DFT results

elemental silicon-I, substitutional silver dopant (Ag_Si), charge -2, spin 1/2, about C1 symmetry, nucleus: Si with 4 Si at 2.36 to 2.37 Å, 5.84 Å from the atom with the most spin
functional: DFT-HSE06
remark: rough, as it's sensitive to the k-mesh; the isotropic part lacks core polarization
smallest-magnitude principal value of the ²⁹Si hyperfine tensor: -19.7 MHz
intermediate-magnitude principal value of the ²⁹Si hyperfine tensor: -21.3 MHz
silicon-29 hyperfine interaction along the principal axis of strongest coupling: -31.6 MHz

bare RuAl (110) substrate, Cl atom (bonded to Al and 2 Ru of the surface; one of 2 alike) of reacted SnCl4 (split into Cl2Sn (on Ru) and 2 × Cl (on Al and Ru)), adsorbed at a surface density of 1.00 × 10¹⁴ per cm²
functional: PBEsol ΔSCF on r2SCAN+rVV10 geometries
remark: its lab check passed, but had no case like this; other products may be lower
EB(Cl 2p3/2) (EF = 0, calibrated to one experimental line): 198.97 eV

amorphous In-Zn mixed oxide with a molar In-to-Zn ratio of 1:2, In atom (neighbours O at 2.08, 2.08, 2.09, 2.15 and 2.35 Å; nearest metal Zn at 3.10 Å; 4.42 Å from the defect) at an O vacancy (charge +1; the missing O was bonded to 4 In; nearest metals In at 1.9 Å, In at 2.1 Å, In at 2.5 Å, Zn at 2.9 Å and In at 2.9 Å)
functional: HSE06 on r2SCAN geometries
remark: a learned potential made the glass; it may ionize in a larger cell; this form is never the stable one in HSE06
integrated s spin density within the atom's PAW sphere: 0.002 electrons
p contribution to the atom's net spin in its projector augmented-wave (PAW) sphere: 0.000 electrons
d-orbital spin population in the atom's PAW sphere: 0.000 electrons

bare Al(111), Zn atom (bonded to 2 C, and to 2 Al of the surface) of intact adsorbed ZnEt2, coverage 0.91 per nm²
functional: r2SCAN on r2SCAN+rVV10 geometries
remark: at best metastable, as a reacted form is lower
Zn Bader charge (ground state): 0.18 e
Bader charge on core-ionised Zn, counting the hole's positive charge: 0.27 e
Bader electrons gained by the adsorbate upon core-hole creation (overestimates the charge transfer): 0.98

zircon-type hafnium orthosilicate, interstitial molybdenum atom (Moᵢ)
functional: DD-RSH-CAM
remark: a lower state may be missing; this method missed its lab check on levels
0–0 transition energy for electron capture starting from charge state +3: 4.68 eV
Franck–Condon relaxation energy on electron trapping by the +3 charge state: 1.08 eV
mean energy of the phonons coupled to electron capture by a center of charge +3: 79 meV
lower bound on the electron–phonon coupling strength (Huang–Rhys S) for electron capture at defect charge +3: 13.6
classical ΔEb for nonradiative electron capture at charge +3: 2.99 eV
peak emission energy Eem for electron capture at charge +3 (if radiative): 3.60 eV

bare Ru(0001) surface, RuO4 adsorbed on a full inhibitor layer of 1,3-dimethylimidazol-2-ylidene (bound by IMe → C5H7N2* + ½ H2; 3.8 per nm²), 1.57 nm² surface unit cell, gas-phase pressure of 10 Pa
functional: transition-state theory on optB88-vdW//r2SCAN+rVV10
remark: not checked against measurements; the adsorbed precursor is ionized, so this holds only at about one per cell; with estimated vibrations
lg θeq for molecular adsorption at 250 °C, with no reactions considered: 0.0

splitting of the cyclic adsorbate CH(O)CHCHCHCHCH into adsorbed C₆H₆ and one oxygen adatom on the (321) face of molybdenum
functional: RPBE//rev-vdW-DF2
remark: not checked against measurements
reaction energy for separately adsorbed reactants and products: -1.52 eV

N diffusing along the Rh(111)/TiN(111) CSL interface (Ti termination), 16:13 coincidence cell, rotation angle 13.9°, TiN strained by -0.4% and -0.4%
functional: DFT-PBEsol
remark: the same calculation in r2SCAN missed its lab check; an idealized interface
segregation energy relative to the most stable site in bulk Rh (negative = favourable): -2.04 eV

interstitial H near the interface of amorphous Al2O3 on amorphous InGa3Zn2O8, 5.7 Å into the amorphous Al2O3 from interface 2, bonded to 1 O at charge +1, bonded to 2 Al at charge -1
functional: HISS
remark: one site in one model; shallow levels aren't counted
thermodynamically stable charge state for all Fermi levels in the gap of amorphous InGa₃Zn₂O₈: 1 e

hydroxylated α-cristobalite SiO₂(101) with 4.9 single silanols per nm², etch step (*CH2)2(*O)SiF + CH3F(g) → (*CH2)(*O)SiF2 + *CH2(CH3) (CH3F breaking the Si-C back bond; CH2 in place of two of the site's O neighbours), surface area of 1.63 nm² per cell
functional: r2SCAN+rVV10
qTS(Si) of the reacting atom (Bader): 3.21 e
qTS(F) of the reacting atom (Bader): -0.81 e

bare NiSi(010), in the setting Pnma, whose b is the shortest axis, Cl atom (in Cl3Ti; bonded to Ti, and to Si of the surface; one of 2 alike) of reacted TiCl4 (split into Cl3Ti (on Ni and Si) and Cl (on Si)), coverage 0.89 per nm²
functional: r2SCAN ΔSCF on r2SCAN+rVV10 geometries
remark: not checked against measurements; the thin slab distorts; the surface is metastable, as it has a lower form; other products may be lower
Cl 2p3/2 binding energy plus the adsorbate-free surface's work function minus the 2p3/2 binding energy of Cl bonded to Ti in gaseous TiCl₄: -2.39 eV
Cl 2p3/2 XPS shift due to initial-state effects, relative to Ti-bound Cl in TiCl₄ vapor, after adding the work function of the surface without adsorbate: 0.00 eV
final-state term of ΔBE(Cl 2p3/2) vs. Cl bonded to Ti in gas-phase TiCl₄, after adding the work function Φ of the adsorbate-free surface: -2.39 eV

tungsten mononitride (Pm3̄m), interstitial fluorine (Fᵢ) diffusion, at rest F takes a site of N and pushes that atom out, under 1 bar each of HF and H2, as if the solution stayed dilute and no compound formed
functional: RPBE + harmonic transition-state theory on rescaled r2SCAN geometries and vibrations
remark: not checked against measurements; the lowest interstitial has a host atom off its site, which may take a high barrier to reach; in the undisturbed crystal it would dissolve less, bind to vacancies much more strongly and perhaps move faster; a lower path may have been missed; reaching this path from the most stable site may cost more
base-10 logarithm of the permeability in atoms per meter per second at 100 °C: -71.1
base-10 logarithm of the permeability in atoms per meter per second at 400 °C: -31.6
base-10 logarithm of the permeability in atoms per meter per second at 800 °C: -13.3

CoSi₂(111) (bare, Si-Co-Si termination), C atom (bonded to 3 C and Pt) of intact adsorbed Pt(MeCp)Me3, adsorbed at a surface density of 0.91 × 10¹⁴ per cm²
functional: PBEsol ΔSCF on r2SCAN+rVV10 geometries
remark: not checked against measurements
core-level C 1s binding-energy shift (relative to C bonded to 3 C and Pt in gaseous Pt(MeCp)Me3, after adding the adsorbate-free surface's work function): -0.29 eV

reaction AlCpI* → Al(Cp)* + I* on Al/Ir-terminated IrAl(110)
functional: RPBE//rev-vdW-DF2
remark: the saddle has no imaginary mode on a rigid slab; close to its periodic image, so may depend on the cell's size
activation barrier relative to the adsorbed reactant: 0.96 eV

amorphous InGaZnO_x (In/Ga/Zn molar ratio 3/1/2), In atom (bonded to 6 O; 2.65 Å from the defect) at interstitial H (charge +1; as a hydroxyl; nearest metals In at 2.6 Å, In at 2.7 Å, Ga at 2.9 Å, In at 3.0 Å and Ga at 3.1 Å)
functional: DFT-r2SCAN
remark: such values missed their lab check, which had only other elements; a learned potential made the glass
¹¹⁵In NQCC (C_Q): -95 MHz
asymmetry parameter of the nuclear quadrupole interaction: 0.39

wurtzite gallium(III) nitride (P6₃mc), chromium incorporated on the gallium sublattice (Cr_Ga), charge 0, spin 3/2, about C1 symmetry, nucleus: Ga with 4 N at 1.95 Å, 3.2 Å from the atom with the most spin
functional: r2SCAN on HSE06 geometries
e²qQ/h for ⁶⁹Ga: -1.81 MHz
Voronoi atomic spin population ρ: 0.011 electrons

CaAg₂Ge₂ (I4/mmm), at the r2SCAN equilibrium geometry
functional: HSE06 + Boltzmann transport with a constant mean free path
remark: not checked against measurements
transverse ordinary magnetoresistance Δρ/ρ0 (three-axis mean, B × mean free path = 100 T·nm): 0.66 %
transverse ordinary magnetoresistance Δρ/ρ0 (three-axis mean, B × mean free path = 1000 T·nm): 22 %
longitudinal orbital MR (three-axis average, field × mean free path = 100 T nm): 0.30 %
longitudinal orbital MR (three-axis average, field × mean free path = 1000 T nm): 12 %

bare (1̄11) surface of monoclinic ZrO₂, intact adsorbed Mo(CO)6, adsorbed at a surface density of 0.75 × 10¹⁴ per cm²
functional: r2SCAN on r2SCAN+rVV10 geometries
adsorbate-induced vacuum level shift relative to the adsorbate-free surface: 0.56 eV

surface reaction CH₂F₂_ads → CHF₂_ads + H_ads on single-crystal Ir(211)
functional: harmonic transition-state theory on RPBE//rev-vdW-DF2
remark: the reactant is unbound in this method, so this means little
log10(kf/s⁻¹) at 200 °C: 8.0
log10(kf/s⁻¹) at 300 °C: 8.7
log10(kf/s⁻¹) at 400 °C: 9.1

dissociative ionization of gaseous ScH₃ into ScH₂ + H⁺ + 2 e⁻ by electron impact
functional: r2SCAN-D4//ωB97X-D3(BJ)
remark: not checked against measurements
thermochemical reaction threshold ΔE(0 K): 16.51 eV

cubic perovskite strontium titanium oxide, interstitial nickel atom (Niᵢ)
functional: DFT-HSE06
remark: a lower state may be missing; less sure for a partly filled d or f shell; a charge may not be stable; the host's gap is unsure; this method missed its lab check
(4+/3+) charge transition level above the VBM: 0.34 eV
(4+/3+) charge transition level below the CBM: 3.00 eV
(3+/2+) charge transition level above the VBM: 0.57 eV
(3+/2+) charge transition level below the CBM: 2.76 eV

amorphous InGaZnO_x (In/Ga/Zn molar ratio 1/3/2), Ga atom (bonded to 5 O; 3.42 Å from the defect) at an O vacancy holding one H (charge -1; as H on metal; the missing O was bonded to 1 In, 1 Ga and 2 Zn; nearest metals Zn at 1.4 Å, Ga at 1.6 Å, Zn at 2.3 Å, In at 2.4 Å and Ga at 3.4 Å)
functional: LAK on r2SCAN geometries
remark: such values missed their lab check; a learned potential made the glass; it may ionize in a larger cell; metals trap two of the electrons, and in HSE06 such forms are almost never as stable as charge +1
quadrupole interaction constant C_Q of the ⁷¹Ga nucleus: 9.5 MHz

φ-AgIn2 (I4/mcm), averaged over orientations, single crystal with fully diffuse surfaces
functional: r2SCAN with spin–orbit coupling + a Boltzmann size-effect model
remark: not checked against measurements; its bulk resistivity comes from a calculation that missed its lab check
thin-film resistivity at 295 K and 5 nm thickness: 23.1 uOhm cm
thin-film resistivity at 295 K and 10 nm thickness: 18.3 uOhm cm
thin-film resistivity at 295 K and 20 nm thickness: 15.9 uOhm cm
thin-film resistivity at 295 K and 50 nm thickness: 14.4 uOhm cm

elementary step Ta(CH₃O)₂(ads) + H(ads) → Ta(CH₃O)(ads) + CH₃OH(ads) on the Al-terminated (110) surface of Al₃Ta
functional: harmonic transition-state theory on RPBE//rev-vdW-DF2
remark: the saddle is only one stage's, and another may be higher; DFT didn't follow the whole path
lg(kf/s⁻¹) at 200 °C, site-normalised, unit coverages: -0.7
lg(kf/s⁻¹) at 300 °C, site-normalised, unit coverages: 1.9
lg(kf/s⁻¹) at 400 °C, site-normalised, unit coverages: 3.7
log10 kb (s⁻¹ per site, unit coverages) at 300 °C: 8.0